PBE0-D3(BJ) gives gaseous MoH2(EtCp)2 a shortest Mo-C distance (centre to ligand) of 2.225 Å, a longest Mo-C distance (centre to ligand) of 2.341 Å, a Mo-H distance (centre to ligand) of 1.674 Å, an intrinsic atomic orbital charge on the central Mo of 0.65 e and a Bader charge on the central Mo of 1.29 e.
ωB97X-D3(BJ) predicts that gaseous MoCpH(CO)3 (name: tricarbonyl(cyclopentadienyl)hydridomolybdenum) has a shortest Mo-C distance (center to ligand) of 1.980 Å, a longest Mo-C distance (center to ligand) of 2.358 Å, a Mo-H distance (center to ligand) of 1.700 Å, a smallest C-Mo-C angle of 81 degrees, a largest C-Mo-C angle of 105 degrees and a smallest C-Mo-Cp angle of 121 degrees.
ωB97X-D3(BJ) gives gaseous Mo(EtCp)(CO)(NO) (name: carbonyl(ethylcyclopentadienyl)(nitrosyl)molybdenum) a shortest Mo-C distance (center to ligand) of 1.967 Å, a longest Mo-C distance (center to ligand) of 2.391 Å, a Mo-N distance of 1.774 Å, a C-Mo-EtCp angle of 119 degrees, a C-Mo-N angle of 92 degrees and a EtCp-Mo-N angle of 124 degrees.
ωB97X-D3(BJ) predicts that gaseous MoCp(CO)⁻ (quintet, anion of: carbonyl(cyclopentadienyl)molybdenum) (remark: a ground state's spin is unsure) has a shortest Mo-C distance (center to ligand) of 1.938 Å, a longest Mo-C distance (center to ligand) of 2.444 Å and a C-Mo-Cp angle of 154 degrees.
ωB97X-D3(BJ) gives gaseous Mo(MeCp)(NO)⁺ (doublet, cation of: (methylcyclopentadienyl)(nitrosyl)molybdenum) a shortest Mo-C distance (center to ligand) of 2.237 Å, a longest Mo-C distance (center to ligand) of 2.324 Å, a Mo-N distance of 1.814 Å and a MeCp-Mo-N angle of 122 degrees.
ωB97X-D3(BJ) gives gaseous Mo(iPrCp)2H2⁻ (doublet, anion of: dihydridobis(isopropylcyclopentadienyl)molybdenum) (remark: the ion is at best metastable) a shortest Mo-C distance (center to ligand) of 2.231 Å, a longest Mo-C distance (center to ligand) of 2.573 Å, a Mo-H distance (center to ligand) of 1.704 Å, a H-Mo-H angle of 73 degrees, a smallest H-Mo-iPrCp angle of 109 degrees and a largest H-Mo-iPrCp angle of 112 degrees.
ωB97X-D3(BJ) predicts that gaseous MoCp(CO)2(NO) (name: dicarbonyl(cyclopentadienyl)(nitrosyl)molybdenum) has a shortest Mo-C distance (center to ligand) of 1.993 Å, a longest Mo-C distance (center to ligand) of 2.385 Å, a Mo-N distance of 1.787 Å, a C-Mo-C angle of 90 degrees, a C-Mo-Cp angle of 122 degrees and a C-Mo-N angle of 91 degrees.
ωB97X-D3(BJ) predicts that gaseous Mo(iPrCp)2H⁻ (singlet, anion of: hydridobis(isopropylcyclopentadienyl)molybdenum) has a shortest Mo-C distance (center to ligand) of 2.218 Å, a longest Mo-C distance (center to ligand) of 2.296 Å, a Mo-H distance (center to ligand) of 1.720 Å, a H-Mo-iPrCp angle of 102 degrees and an iPrCp-Mo-iPrCp angle of 156 degrees.
ωB97X-D3(BJ) gives gaseous Mo(MeCp)(CO)2(NO) (name: dicarbonyl(methylcyclopentadienyl)(nitrosyl)molybdenum) a shortest Mo-C distance (center to ligand) of 1.993 Å, a longest Mo-C distance (center to ligand) of 2.379 Å, a Mo-N distance of 1.790 Å, a C-Mo-C angle of 90 degrees, a smallest C-Mo-MeCp angle of 120 degrees and a largest C-Mo-MeCp angle of 121 degrees.
ωB97X-D3(BJ) predicts that gaseous MoCpCl(CO)2 (name: dicarbonylchloro(cyclopentadienyl)molybdenum) (remark: a ground state's spin is unsure) has a shortest Mo-C distance (center to ligand) of 1.960 Å, a longest Mo-C distance (center to ligand) of 2.392 Å, a Mo-Cl distance of 2.313 Å, a C-Mo-C angle of 75 degrees, a C-Mo-Cl angle of 101 degrees and a C-Mo-Cp angle of 120 degrees.
ωB97X-D3(BJ) predicts that gaseous Mo(iPrCp) (name: (isopropylcyclopentadienyl)molybdenum) has a shortest Mo-C distance (center to ligand) of 2.322 Å and a longest Mo-C distance (center to ligand) of 2.577 Å.
ωB97X-D3(BJ) gives gaseous MoCp2(NH2)2⁺ (doublet, rearranged, cation of: diamidobis(cyclopentadienyl)molybdenum) a shortest Mo-C distance of 2.239 Å and a shortest Mo-N distance of 2.011 Å.